Formula & Space group & Method & Average volume per atom [Å³ per atom] \\
\hline
cubic MnCd & Pm$\bar{3}$m, #221 & SevenNet-l3i5 (machine-learned potential) & 17.7 \\